Calculations on Hf2TiN (Immm) with GGA-PBEsol (remark: without LO-TO splitting) yield a highest zone-center phonon frequency of 644 cm-1.

With PET-OMat-S (machine-learned potential), we obtain for CoVGe (F-43m) (remark: without LO-TO splitting) a highest zone-center phonon frequency of 282 cm-1.

With GGA-PBEsol, we obtain for Cd$_{2}$MgS$_{3}$ (I-4m2) (remark: without LO-TO splitting) a highest zone-center phonon frequency of 347 cm-1.

Calculations on MgIn2P2 (P63/mmc) with PET-OMat-S (machine-learned potential) (remark: without LO-TO splitting) yield a highest zone-center phonon frequency of 270 cm-1.

With GGA-PBEsol, we obtain for SnCuZr (P6$_{3}$mc) (+0.5% (0001) biaxial strain) (remark: without LO-TO splitting) a highest zone-center phonon frequency of 213 cm-1.

With r²SCAN, we obtain for In2Se (Cmcm) (on the lattice of In2Te) (remark: without LO-TO splitting) a highest zone-center phonon frequency of 98 cm-1.

Calculations on AlSe (R-3m) with rev-vdW-DF2 (remark: without LO-TO splitting) yield a highest zone-center phonon frequency of 451 cm-1.

With r²SCAN, we obtain for MgBaBO$_{3}$F (P-6) (remark: without LO-TO splitting) a highest zone-center phonon frequency of 1244 cm-1.

With GGA-PBEsol, we obtain for GaScO3 (R3c) (remark: without LO-TO splitting) a highest zone-center phonon frequency of 644 cm-1.

Calculations on Al$_{2}$ZnW (I-4m2) (+2% biaxial strain in (001), no Poisson relaxation) with PET-OMat-S (machine-learned potential) (remark: without LO-TO splitting) yield a highest zone-center phonon frequency of 311 cm-1.

Calculations on FeV (Pm-3m) (-2% biaxial strain in the (001) plane) with PET-OMat-S (machine-learned potential) (remark: without LO-TO splitting) yield a highest zone-center phonon frequency of 211 cm-1.

With GGA-PBEsol, we obtain for CaScS2 (P4/mmm) (remark: without LO-TO splitting) a highest zone-center phonon frequency of 353 cm-1.